Computed values

A two-dimensional crystal of TiSn3S8 (P2/m) (2-layer) was studied in PET-OMAD-S+D3(BJ) (machine-learned potential), where its cleaving energy equals 0.6 J/m².
Within r²SCAN, a (100)-oriented LaFeSi3 surface (I4mm) (6.2-Å-thick slab) (remark: doubtful: the cells may be in different spin or electronic states, so their differences needn't come from the stated change) is found to have a work function of 3.8 eV.
Within r²SCAN, Mg_Al in In2Ga3AlSb6 (Pm) (on 1 of 4 sublattice sites) is found to have a unit-cell parameter a of 7.702 angstrom, a length of lattice vector b of 4.444 angstrom, a lattice parameter c of 10.90 angstrom, an average distance from the dopant site to its 4 nearest neighbors of 2.758 angstrom and a relative change in mean atomic volume of 0.514 %.
Ba_Sr in SrSnO3 (strontium stannate) (Imma) (Ba doping level: 12.5%) was studied in r²SCAN, where its unit-cell parameter a equals 5.743 angstrom, its length of lattice vector b equals 8.090 angstrom, its lattice parameter c equals 5.787 angstrom, its average distance from the dopant site to its 5 nearest neighbors equals 2.708 angstrom and its relative change in mean atomic volume equals 0.823 %.